Computed values

When Sr$_6$SnO$_8$ (#225) is calculated with HSE, the total magnetic moment per atom is 0.0 μB per atom.
When 2H-WS$_2$ is calculated with optB86b-vdW, the total magnetic moment per atom is 0.0 μB per atom.
We ran r²SCAN on ThB$_4$ (#127) and found that its total magnetic moment per atom is 0.0 μB per atom.
We ran r²SCAN on Ti$_2$CN (#141) and found that its total magnetic moment per atom is 0.0 μB per atom.
When SnGe$_3$O$_8$ (#65) is calculated with HSE, the total magnetic moment per atom is 0.0 μB per atom.
We ran r²SCAN+rVV10 on Pb$_2$HfSe$_4$ (#55) and found that its total magnetic moment per atom is 0.0 μB per atom.
When Tc$_2$Os$_3$C (#164) is calculated with r²SCAN, the total magnetic moment per atom is 0.0 μB per atom.
We ran r²SCAN+rVV10 on Y$_2$BiTe$_2$ (#129) and found that its total magnetic moment per atom is 0.0 μB per atom.
When Sc$_3$SiS$_2$ (#71) is calculated with r²SCAN, the total magnetic moment per atom is 0.0 μB per atom.
When Ca$_2$ZrN$_2$ (#166) is calculated with r²SCAN+rVV10, the total magnetic moment per atom is 0.0 μB per atom.
We ran r²SCAN on Na$_4$TeO$_5$ (#79) and found that its total magnetic moment per atom is 0.0 μB per atom.
We ran r²SCAN+rVV10 on SrSn$_2$Bi$_2$ (#166) and found that its total magnetic moment per atom is 0.0 μB per atom.
We ran HSE on MgCdS$_2$ (#122) and found that its total magnetic moment per atom is 0.0 μB per atom.
When GaAl3O6 (Ia-3) is calculated with HSE, the total magnetic moment per atom is 0.0 μB per atom.
We ran r²SCAN on Ni$_2$Be (#140) and found that its total magnetic moment per atom is 0.0 μB per atom.
We ran r²SCAN on TbNiAl$_4$Ge$_2$ (#166) (remark: 4f moments left out) and found that its total magnetic moment per atom is 0.0 μB per atom.
When YIn$_6$HfO$_{12}$ (#148) is calculated with r²SCAN, the total magnetic moment per atom is 0.0 μB per atom.
When BiCuO$_2$ (#15) is calculated with r²SCAN+U, the total magnetic moment per atom is 0.0 μB per atom.
When Ta2WAu3 (P4/mmm) is calculated with r²SCAN, the total magnetic moment per atom is 0.0 μB per atom.
We ran r²SCAN on Li$_2$ScTiB$_6$ (#10) and found that its total magnetic moment per atom is 0.0 μB per atom.
We ran r²SCAN+rVV10 on 3R-MoTe$_2$ and found that its total magnetic moment per atom is 0.0 μB per atom.
We ran r²SCAN on Sr$_3$Hg$_4$CdO$_8$ (#166) and found that its total magnetic moment per atom is 0.0 μB per atom.
When CaCuAl$_4$As$_2$ (#166) is calculated with r²SCAN, the total magnetic moment per atom is 0.0 μB per atom.
We ran r²SCAN on Sr$_2$CeO$_4$ (#61) and found that its total magnetic moment per atom is 0.0 μB per atom.